Formula, Space group, Method, Remark, Result
Mn4BeAlB4, Immm, r2SCAN meta-GGA, -, maximum magnetic moment on an individual atom 2.47 μ_B; Js 0.00 T; Fermi-level spin polarization magnitude 0.00 %; energy advantage of parallel spin alignment over the best alternative arrangement -74.5 meV per magnetic atom
Ti2SnO4, Cmmm, r2SCAN+U+rVV10, the magnetic order is undecided, maximum magnetic moment on an individual atom 0.24 μ_B; Js 0.01 T; Fermi-level spin polarization magnitude 26 %; energy advantage of parallel spin alignment over the best alternative arrangement 0.0 meV per magnetic atom
NiCo3S4, I-42m, r2SCAN+rVV10, the magnetic order is undecided, maximum magnetic moment on an individual atom 2.04 μ_B; Js 0.09 T; Fermi-level spin polarization magnitude 100 %; energy advantage of parallel spin alignment over the best alternative arrangement -69 meV per magnetic atom
Cu2MoO4F2, Pbcn, r2SCAN meta-GGA, -, maximum magnetic moment on an individual atom 0.69 μ_B; Js 0.00 T; energy advantage of parallel spin alignment over the best alternative arrangement -22.4 meV per magnetic atom
Mn5SiO12, Cmmm, r2SCAN+U, -, maximum magnetic moment on an individual atom 2.52 μ_B; Js 0.00 T; energy advantage of parallel spin alignment over the best alternative arrangement -31 meV per magnetic atom
CuHg3AlO5, P2_1, r2SCAN+rVV10, -, maximum magnetic moment on an individual atom 0.61 μ_B; Js 0.00 T; energy advantage of parallel spin alignment over the best alternative arrangement -21 meV per magnetic atom
Co2NbTe6, R3m, r2SCAN+rVV10, the magnetic order is undecided, maximum magnetic moment on an individual atom 0.39 μ_B; Js 0.04 T; Fermi-level spin polarization magnitude 7 %
VNi3P3, Cm, r2SCAN+rVV10, the magnetic order is undecided, maximum magnetic moment on an individual atom 0.41 μ_B; Js 0.00 T; Fermi-level spin polarization magnitude 0.00 %; energy advantage of parallel spin alignment over the best alternative arrangement -1 meV per magnetic atom